r2SCAN+rVV10 run on Mg2HgCdS4 (Pc, No. 7) finished: modulus of elasticity in shear = 17 GPa, modulus of elasticity in tension = 47 GPa
DFT (r2SCAN) run on L12 Pd3Pb finished: modulus of elasticity in shear = 50 GPa, modulus of elasticity in tension = 134 GPa
r2SCAN+U run on Ti3O5 (Cmcm) finished: modulus of elasticity in shear = 73 GPa, modulus of elasticity in tension = 195 GPa
DFT (PBEsol) run on ScPdGa (Pnma, No. 62) finished: modulus of elasticity in shear = 35 GPa, modulus of elasticity in tension = 94 GPa